Calculated properties

Task: estimate the rev-vdW-DF2 result for the band of the C-H stretch of CH3 bonded to N (mixed with the symmetric C-H stretch of CH3 bonded to N; the lower in wavenumber of 2 such; one mode per cell) at the reacting site after the step Zr-O-H* + Hf(NMe2)4 → Zr-O-Hf(NMe2)3* + HNMe2 (earlier: ZrCl4 binds at O-H and loses Cl as HCl, then H2O replaces the grafted group's Cl with OH, releasing HCl (three times)) on SiO₂(101) (α-cristobalite, 4.9 single silanols/nm²) (cell area 1.6 nm²) (remark: such values missed their lab check in r2SCAN+rVV10; the product may have lower forms).
Answer: harmonic frequency ω 2846 cm-1

Task: estimate the r2SCAN meta-GGA result for an O atom (bonded to 1 In and 3 Zn; 3.88 Å from the defect) at interstitial H (charge -1; as H on metal; nearest metals Zn at 1.6 Å, Zn at 1.7 Å, Zn at 2.8 Å, Zn at 3.1 Å and Zn at 3.2 Å) in amorphous In-Zn mixed oxide with a molar In-to-Zn ratio of 1:3 (remark: not checked against measurements; a learned potential made the glass; usually not the lowest form at this charge; includes a lasting rearrangement of the glass; without the cell's charged background, about 0.2 eV higher per unit of positive charge; with the core hole its sign may differ).
Answer: initial-state ΔBE(O 1s) vs. the O mean in the defect-free film 0.23 eV and O 1s binding energy shift in the initial-state approximation, relative to the same atom without the defect -0.69 eV

Q: What does r2SCAN+rVV10 give for the reaction PH3(g) → PH2* + H* (dissociative adsorption; PH2 goes to the In rest atom and H to the In adatom) at an adatom and the nearest rest atom (bare In and bare In) on InN(0001)-(2×2)-In_ad, clean surface (1.30 nm² surface cell) (remark: its electronic state is in doubt)?
A: The TS distance between the P and In atoms that become bonded is 2.57 Å, the TS distance between the H and In atoms that become bonded is 2.33 Å, the R(P-H) in the transition-state geometry, bond broken is 1.75 Å and the lower bound on the imaginary frequency of the transition state is 880 cm-1.

Task: estimate the r2SCAN meta-GGA result for an Ar interstitial defect (Arᵢ) in Al₃Ti (I4/mmm, #139) (most stable configuration, Ar on the site of a displaced Al atom, 4 Ti and 8 Al neighboring Ar, host Al left off lattice positions) (remark: rough, from a coarse k-mesh).
Answer: relaxation volume 30.9 Å³

Task: estimate the HSE06 hybrid DFT result for a W–Si defect pair (W_Hf–Si_Hf) in monoclinic HfO₂ (charge -2, spin 1, about C1 symmetry, nucleus: O with 1 Si at 1.70 Å and 2 Hf at 2.13 to 2.15 Å, 4.6 Å from the atom with the most spin) (remark: may be spin-contaminated).
Answer: ¹⁷O isotropic hyperfine coupling constant 16.5 MHz, electron–nuclear dipolar coupling constant T for ¹⁷O (A∥ = A_iso + 2T) 4.09 MHz, e²qQ/h for ¹⁷O 2.72 MHz, asymmetry parameter of the electric-field-gradient (EFG) tensor 0.83, integrated spin magnetization in the atom's Voronoi volume -0.047 electrons and PAW-sphere s spin population of the atom -0.004 electrons

Q: What does r2SCAN+rVV10 give for a loss peak (mostly the N-H stretch of hydrogen-bonded NH bonded to C and Si) in the infrared difference spectrum (after less before, reacting groups only, field normal to the surface, 20 cm-1 line width) of the step O-SiH2(NHtBu)* + H2O → O-SiH2(OH)* + tBuNH2 (earlier: SiH2(NHtBu)2 binds at O-H and loses NHtBu as tBuNH2) on amorphous InGaZnO4 with 6.9 OH per nm² (1.2 nm² cell) (remark: such values missed their lab check in r2SCAN+rVV10; one small patch, and a learned potential made the glass; the product may have lower forms)?
A: The harmonic frequency ω is 3323 cm-1.

Q: What does HSE06 on r2SCAN geometries give for Sb-doped In₂O₃ (Ia-3, 9.5×10²⁰ cm⁻³, 3.12% of In sites substituted) (periodic supercell, dopant charge state q = 0, site next to 6 O, undoped r2SCAN cell parameters, site point group -3, SOC not included) (remark: this method missed its lab check; another form is close in energy, and other methods may prefer it)?
A: The ΔEBM (pristine host, rigid-band model, equal electron density) is 1.735 eV, the rigid-band electron optical effective mass of the undoped host at equal carrier density is 0.440 m₀ and the unscreened plasma frequency ħω_p (rigid-band model of the undoped host, same electron density) is 2.45 eV.

Task: estimate the HSE06 hybrid DFT result for Al on Mg's site next to interstitial H in MgO (Fm-3m) (charge +1, spin 1/2, about Cs symmetry, nucleus: O with 1 Al at 1.89 Å, 1 H at 1.98 Å and 5 Mg at 2.07 to 2.43 Å, 1.98 Å from the atom with the most spin) (remark: this charge is never the stable one).
Answer: ¹⁷O isotropic hyperfine coupling constant -87.4 MHz, electron–nuclear dipolar coupling constant T for ¹⁷O (A∥ = A_iso + 2T) -16.8 MHz, e²qQ/h for ¹⁷O -1.48 MHz, asymmetry parameter of the electric-field-gradient (EFG) tensor 0.13, integrated spin magnetization in the atom's Voronoi volume 0.099 electrons and PAW-sphere s spin population of the atom 0.010 electrons

Q: What does CCSD(T)//ωB97X-D3(BJ) give for the gas-phase dissociation La(SiMe3)Cl2 → LaCl2 + SiMe3 (remark: not checked against measurements)?
A: The BDE at 0 K is 2.38 eV.

Q: What does LAK on r2SCAN geometries give for an O atom (bonded to 4 In; 3.53 Å from the defect) at an O vacancy holding one H (charge +1; as H on metal; the missing O was bonded to 4 In; nearest metals In at 2.1 Å, In at 2.2 Å, In at 2.3 Å, In at 2.8 Å and In at 3.8 Å) in amorphous 4:1:1 indium-gallium-zinc oxide (remark: such values missed their lab check; a learned potential made the glass)?
A: The ¹⁷O C_Q is -2.81 MHz.

Q: What does HSE06 on r2SCAN geometries give for an O atom (bonded to 4 In at 2.09 to 2.35 Å) in glassy In₂O₃ (sample 6, generated by quenching, no defect introduced) (remark: such values missed their lab check; a learned potential made the glass)?
A: The ¹⁷O C_Q is -1.89 MHz.

Q: What does BEEF-vdW on rev-vdW-DF2 geometries give for an ordered monolayer of the phosphonic acid C7H9O3P (R-PO(OH)2 → RPO3H* + ½ H2, R = benzyl) on bare Co(0001) (3.81 molecules per nm², 2 per cell) (remark: not checked against measurements)?
A: The ΔE_rxn per molecule (vs uncoated surface + gas, negative if favourable) is -1.47 eV and the surface work function prior to functionalisation is 5.14 eV.

Task: estimate the r2SCAN+rVV10 on rev-vdW-DF2 geometries result for an ordered monolayer of the thiol C10H5F17S (R-SH → RS* + ½ H2, R = 1H,1H,2H,2H-perfluorodecyl) on pristine Re(0001) (remark: this kind of calculation missed its lab check).
Answer: packing density with the lowest energy per molecule among 2.54, 3.05 and 3.81 3.05 molecules/nm²

Task: estimate the DD-r2SCAN + one-dimensional multiphonon theory with HSE06 coupling result for interstitial C next to interstitial H in 4H-SiC (P63mc) (net spin 0 μB at charge +1 and 1 μB at charge 0) (remark: other routes probably dominate; such values missed their lab check badly, and real capture can be far faster).
Answer: electron capture cross-section σn at room temperature via direct multiphonon emission, defect charge q = +1 before capture 6.6e-22 cm²

Q: What does HSE06 hybrid DFT give for interstitial Fe in MgZn3Se4 (P-43m) (an ordered alloy)?
A: The nearest-neighbor Fe-Se distance (charge state +2) is 2.49 Å and the nearest-neighbor Fe-Se distance (charge state +1) is 2.35 Å.

Task: estimate the DFT (PBEsol) result for zinc-blende-type GaN alloyed with Sr and Sn at cation fractions of 16.7% and 16.7%, respectively (stress-free, Ga₃₂Sr₈Sn₈N₄₈ SQS supercell, one configuration) (remark: not checked against measurements).
Answer: cell length a 4.733 Å

Task: estimate the HSE06 on r2SCAN geometries result for an O atom (bonded to 4 In; 3.86 Å from the defect) at an O vacancy (charge +2; the missing O was bonded to 4 In; nearest metals In at 2.2 Å, In at 2.4 Å, In at 2.7 Å, In at 2.7 Å and In at 3.3 Å) in amorphous In-Ga mixed oxide with a molar In-to-Ga ratio of 3:1 (remark: such values missed their lab check; a learned potential made the glass; includes a lasting rearrangement of the glass).
Answer: ¹⁷O C_Q 3.10 MHz

Q: What does G0W0@ωB97X-D3(BJ)//ωB97X-D3(BJ) give for gaseous MoCl4(OH) (name: tetrachloro(hydroxo)molybdenum) (remark: not checked against measurements)?
A: The binding energy of occupied level 7, counted from the highest, with levels of like energy grouped is 13.2 eV, the binding energy of occupied level 8, counted from the highest, with levels of like energy grouped is 13.4 eV, the binding energy of occupied level 9, counted from the highest, with levels of like energy grouped is 13.6 eV, the binding energy of occupied level 10, counted from the highest, with levels of like energy grouped is 14.3 eV, the binding energy of occupied level 11, counted from the highest, with levels of like energy grouped is 14.3 eV and the binding energy of occupied level 12, counted from the highest, with levels of like energy grouped is 14.4 eV.

Q: What does r2SCAN+rVV10 give for the reaction Sn-O + NH3 → Sn-NH2 + H-O of one molecule with one Sn-O bond in SnO₂ with an amorphous structure (one representative bond of length 2.12 Å between the attacked Sn (bound to 6 O) and the departing O (bound to 4 Sn, at 95°, 100° and 117° to the bond)) (remark: this method missed its lab check on reaction energies; a learned potential made the glass; other bonds change too; the search is unsure in glasses with a metal)?
A: The energy of reaction from the separated gas molecule and glass, negative when energetically favored is 2.03 eV.

Q: What does r2SCAN+rVV10 give for a freestanding (001)-oriented film of θ-phase Al₂O₃ (C2/m, 6 cation layers thick) (2×1 slab supercell, top and bottom each binding 3 HF per 34 Å² cell, (hkl) in the 11.8 × 2.9 × 5.6 Å setting) (remark: not checked against measurements)?
A: The integral adsorption energy per HF, starting from the uncovered film (negative for exothermic uptake) is -2.369 eV.

Task: estimate the r2SCAN ΔSCF on r2SCAN+rVV10 geometries result for an N atom (bonded to N, and to Ti of the surface) of intact adsorbed N2O on clean anatase TiO₂(101) (surface coverage 0.86 nm⁻²) (remark: not checked against measurements; less sure, as electrons probably drifted into a level that the hole pulls down).
Answer: chemical shift ΔEb of the nitrogen 1s binding energy relative to nitrogen bonded to nitrogen in N₂O vapour -1.11 eV and final-state relaxation contribution to the N 1s chemical shift referenced to N bonded to N in the free N₂O molecule -1.88 eV

Task: estimate the r2SCAN meta-GGA result for Ar interstitial migration in AlOs (Pm-3m, #221) (highest saddle point for 3D diffusion, Ar coordinated by 3 Os and 2 Al, host Os displaced from lattice sites) (remark: rough, from a coarse k-mesh).
Answer: relaxation volume 25.3 Å³

Task: estimate the HSE06 on r2SCAN geometries result for an O atom (bonded to 3 In; 2.73 Å from the defect) at an O vacancy with one H 2.6 Å away (charge -1; as H on metal; the missing O was bonded to 3 In; the metals nearest to the vacant site are In at 1.7 Å, In at 1.8 Å, In at 2.3 Å, In at 3.1 Å and Ga at 3.4 Å) in amorphous 2:1:1 indium-gallium-zinc oxide (remark: such values missed their lab check; a learned potential made the glass; it may ionize in a larger cell; metals trap two of the electrons, and in HSE06 such forms are almost never as stable as charge +1).
Answer: ¹⁷O C_Q 2.85 MHz

Task: estimate the HSE06 on r2SCAN+rVV10 geometries result for sub-stoichiometric tetragonal ZrO₂ (P42/nmc) with 3.12% uncompensated vacancies on O sites (in-plane lattice fixed to that of the (111)-oriented polar phase under +2% biaxial strain, own lowest-energy orientation, Zr₃₂O₆₂ supercell) (remark: the same calculation in r2SCAN+rVV10 missed its lab check).
Answer: total energy relative to the ferroelectric orthorhombic (Pca2_1) film 17.4 meV per formula unit